Formula  Case  Functional  Vibrational wavenumber of S in the frozen host (lower of two modes normal to the path) [1/cm]  Higher of the two S vibrational frequencies perpendicular to the path (host atoms fixed) [1/cm]
the transition state for diffusion of S into the Si/Ti-terminated Ti5Si3(0001) surface  2.1 S atoms/nm², between its most stable site on the surface and that up to 2.15 Å deep  rev-vdW-DF2  291  518